First-principles data

Zr$_2$YCa$_3$N$_6$ (010) (C2/m, No. 12), 10.0 Å film; DFT (r2SCAN); γ$_{surf}$: 2.05 J/m^2
Ge$_{10}$Si$_5$C (P1, No. 1), neutral vacant germanium site (site 10 of 10), 32-atom cell, from the pure elements; hybrid DFT (HSE06) (remark: doubtful: it includes the strain energy of another functional's geometry); ΔE$_f$: 2.62 eV
InRh$_5$Sc$_4$ (110) (P4/mmm, No. 123), 6.8 Å film; DFT (PBEsol); γ$_{surf}$: 1.74 J/m^2
Sn$_4$Cu$_2$Ni (C2/m, No. 12); PET-OMat-S (machine-learned potential); lowest zone-center optical phonon frequency (negative if imaginary): 51.97 1/cm
Ca2Pt3Sn (R-3m), Al substituting for Pt, 1 in 12; DFT (r2SCAN); ΔE$_{sub}$: 0.49 eV
LaRh6Si3Sb (P-6m2); hybrid DFT (HSE06); density of electronic states g(E) within roughly 0.4 eV on either side of the Fermi level: 0.297 states/eV per atom
Ag2Al (Cm), (010) surface, 5.8 Å film; DFT (r2SCAN); WF: 4.23 eV
CoMoV$_2$ (Fm$\bar{3}$m, No. 225); DFT (r2SCAN); density of electronic states g(E) within roughly 0.4 eV on either side of the Fermi level: 0.771 states/eV per atom; spin polarization near the Fermi level: 42.77 %; maximum local spin moment: 1.361 μB
SnGaPt$_4$ (101) (P4/mmm, No. 123), 10.2 Å film; DFT (r2SCAN); γ$_{surf}$: 1.37 J/m^2
Al$_5$Zn$_2$Ba (100) (Immm, No. 71), 8.5 Å film; GAM (remark: doubtful: it includes the strain energy of another functional's geometry); γ$_{surf}$: 0.87 J/m^2
tetrapalladium sulfide (P$\bar{4}$2$_1$c, No. 114); SevenNet-l3i5 (machine-learned potential); E$_{form}$: -0.18 eV atom⁻¹ [measured: formation enthalpy = -67 kJ/mol (298 K)]
Sr3MnN3 (Cmcm), neutral N interstitial, 28-atom cell, from the pure elements; r2SCAN+rVV10 (remark: doubtful: it includes the strain energy of another functional's geometry); ΔE$_f$: 0.26 eV
Mg2LaNi9 (R-3m), neutral Ni vacancy (site 2 of 3), 36-atom cell; HISS (remark: doubtful: the cells may be in different spin or electronic states, so their differences needn't come from the stated change); density of electronic states g(E) within roughly 0.4 eV on either side of the Fermi level: 0.262 states/eV per atom; spin polarization near the Fermi level: -11.54 %; net magnetic moment of the simulation cell (spin only): 13.18 μB; maximum local spin moment: 0.954 μB
Zr3Ta2C5, (100) film, about 14 Å thick ({211} on the underlying cubic axes), with Al for the outermost Ta; hybrid DFT (HSE06); computed bandgap: 0.00 eV
X1-lanthanum monosilicate, niobium substitutional on silicon, 1 in 4; DFT (r2SCAN); net magnetic moment of the simulation cell (spin only): 1 μB; maximum local spin moment: 0.317 μB
HPb$_2$PF$_{10}$ (P$\bar{1}$, No. 2); optB88-vdW; computed widest DOS gap near the Fermi level E$_F$: 5.574 eV; computed energy gap between occupied and unoccupied states: 5.574 eV
RhMg$_2$Si (10$\bar{1}$0) (P6$_3$/mmc, No. 194), 3.6 Å film; DFT (r2SCAN); mean distance to the closest neighbouring atom: 2.398 Å; film thickness t from the outermost nuclear positions: 2.686 Å; separation of the closest pair of atoms: 2.179 Å
Pd$_4$Sr$_3$Sb$_4$ (Pmmm, No. 47), neutral strontium self-interstitial, 33-atom cell; r2SCAN+SOC; density of electronic states g(E) within roughly 0.4 eV on either side of the Fermi level: 0.288 states/eV per atom
zinc tungsten oxide (001) (P2$_1$/c, No. 14), 7.7 Å film; vdW-DF3-opt1; E$_{vac}$ − E$_{CBM}$: 5.14 eV
Ag$_2$Au$_9$Pd (P4/mmm, No. 123), neutral vacant gold site (site 3 of 4), 24-atom cell; HSEsol; density of electronic states g(E) within roughly 0.4 eV on either side of the Fermi level: 0.239 states/eV per atom
Mn2GaGe (I4mm), (100) surface, 5.4 Å film; DFT (PBEsol) (remark: doubtful); WF: 4.24 eV
SnAuLa (11$\bar{2}$0) (P6$_3$mc, No. 186), 4.8 Å film; HSE03 (remark: doubtful: it includes the strain energy of another functional's geometry); γ$_{surf}$: 1.05 J/m^2
Nb$_2$TaN$_3$ (P2$_1$/m, No. 11); DFT (r2SCAN); density of electronic states g(E) within roughly 0.4 eV on either side of the Fermi level: 0.181 states/eV per atom
TaMoSe4 (Pmma); PET-OMAD-S (machine-learned potential) (remark: doubtful: it includes the strain energy of another functional's geometry); E$_{form}$: -0.78 eV atom⁻¹